Computed values

According to HSE06, the (B_C + P_C) complex in 4H-silicon carbide (minimum-energy configuration at every charge state) (remark: not checked against measurements) has a formation energy change ΔE_form of the defect in charge state 0 for a -1.5% hydrostatic change in cell volume of 365 meV, a formation energy change ΔE_form of the defect in charge state 0 for a +1.5% hydrostatic change in cell volume of -357 meV, a strain-induced shift in formation energy under -2% in-plane biaxial strain on (001), charge state q = 0 of 904 meV, a strain-induced shift in formation energy under +2% in-plane biaxial strain on (001), charge state q = 0 of -858 meV, a formation energy at -1% strain under [100] uniaxial stress relative to the unstrained crystal, charge state 0, energetically most favourable orientation of 173 meV and a formation energy at +1% strain under [100] uniaxial stress relative to the unstrained crystal, charge state 0, energetically most favourable orientation of -177 meV.
According to HSE06, the (B_Si + Hᵢ) complex in c-silicon (minimum-energy configuration at every charge state) has a formation energy change ΔE_form of the defect in charge state 0 for a -1.5% hydrostatic change in cell volume of -66 meV, a formation energy change ΔE_form of the defect in charge state 0 for a +1.5% hydrostatic change in cell volume of 62 meV, a formation energy relative to the unstrained crystal at -2% biaxial strain in the (001) plane, most stable orientation, defect charge 0 of -114 meV, a formation energy relative to the unstrained crystal at +2% biaxial strain in the (001) plane, most stable orientation, defect charge 0 of 102 meV, a formation energy at -1% strain under [110] uniaxial stress relative to the unstrained crystal, charge state 0, energetically most favourable orientation of -46 meV and a formation energy at +1% strain under [110] uniaxial stress relative to the unstrained crystal, charge state 0, energetically most favourable orientation of 3 meV.